Computed values

## a-SiO2 with an OH site density of 4.1 sites/nm², reaction O-H* + Hf(OiPr)4 → O-Hf(OiPr)3* + iPrOH (Hf(OiPr)4 = tetraisopropoxohafnium) at a full inhibitor layer of (dimethylamino)trimethylsilane (bound by SiMe3(NMe2) + H* → SiC3H9* + C2H7N; 2.8 per nm²), less one molecule per cell,, 1.45 nm² cell
HSE06-D3(BJ)//r2SCAN+rVV10 results
remark: not checked against measurements; crowded by its periodic images; from a constrained structure, not a true saddle; one patch of a glass that a learned potential made; the slab has a lower form
energy barrier with respect to the adsorbed state: 0.29 eV

## otherwise Br-passivated Si(001)-2×1 surface, reaction SiH2Cl2(g) → SiHCl2* + H* (dissociative adsorption) at the two atoms of one dimer (bare Si and bare Si), 2.36 nm² cell
HSE06-D3(BJ)//r2SCAN+rVV10 results
remark: r2SCAN+rVV10 missed its lab check on barriers
activation energy with respect to the adsorbed reactant: 0.41 eV
relative energy of the transition state (zero = separated reactants): -0.45 eV
reverse activation energy: 1.93 eV
Ea,overall (largest energy increase from any state to a later one): 0.41 eV